First-principles data

Crystal  Case  Theory  Remark  Activated-complex energy relative to an isolated uncharged dangling bond, H2 in vacuum and a hole at the Al0.25Ga0.75N valence-band top [eV]
2Ga+1Al-backed N dangling-bond trap near Si3N4 on polar-face Al0.25Ga0.75N  1.0 Å into the Al0.25Ga0.75N from interface 2, the N face, (000-1), of Al0.25Ga0.75N against Si3N4, total charge +1, reaction: N-H + H on an anion → bare N + H2  hybrid DFT (HSE06)  one path at one site in one model; the bonds that change differ from those named; the H2 is bound to the site; a doubtful saddle; no saddle lies above both ends; more than one step, with one saddle converged; a lower spin state wasn't relaxed; not checked against measurements  -0.77